Computed values

[DFT (r2SCAN)] ScInN2 (R-3m), at 5 GPa: a-axis length = 3.241 angstrom, lattice constant c = 15.55 angstrom, D_calc = 6.613 g/cm³, mean NN distance = 2.260 angstrom, shortest bond length from In to its first coordination sphere = 2.309 angstrom, longest In bond length in the first coordination shell = 2.309 angstrom
[DFT (r2SCAN)] InCuPdHf (F-43m): a-axis length = 6.457 angstrom, D_calc = 11.43 g/cm³, mean NN distance = 2.796 angstrom
[DFT (r2SCAN)] TaWB2 (C2): a-axis length = 3.228 angstrom, length of lattice vector b = 8.543 angstrom, lattice constant c = 3.120 angstrom, D_calc = 14.91 g/cm³, mean NN distance = 2.116 angstrom, mean separation ⟨d⟩ between tungsten and its 7 closest neighbors = 2.385 angstrom
[DFT (r2SCAN)] La3Cu (P4/mmm): a-axis length = 3.688 angstrom, lattice constant c = 9.004 angstrom, D_calc = 6.511 g/cm³, mean NN distance = 3.278 angstrom
[DFT (r2SCAN)] Mg3BeSeTeS2 (Cm), ε_[010] = +1.6%, uniaxial: a-axis length = 14.67 angstrom, length of lattice vector b = 4.151 angstrom, lattice constant c = 6.998 angstrom, D_calc = 3.074 g/cm³, mean NN distance = 2.349 angstrom, shortest bond length from Te to its first coordination sphere = 2.502 angstrom
[hybrid DFT (HSE06)] HfSiC2 (Pmc21): a-axis length = 3.339 angstrom, length of lattice vector b = 6.163 angstrom, lattice constant c = 4.890 angstrom, D_calc = 7.611 g/cm³, mean NN distance = 1.942 angstrom, shortest bond length from C to its first coordination sphere = 1.847 angstrom
[DFT (r2SCAN)] TaAg3SSe3 (R3m), biaxially strained by -0.75% in the (0001) plane: a-axis length = 8.574 angstrom, lattice constant c = 11.09 angstrom, D_calc = 5.458 g/cm³, mean NN distance = 2.453 angstrom, shortest bond length from Ta to its first coordination sphere = 2.314 angstrom, longest Ta bond length in the first coordination shell = 2.472 angstrom
[DFT (r2SCAN)] ordered GaAs0.5Sb0.5 (Pmm2): a-axis length = 4.179 angstrom, length of lattice vector b = 12.56 angstrom, lattice constant c = 5.868 angstrom, D_calc = 5.434 g/cm³, mean NN distance = 2.514 angstrom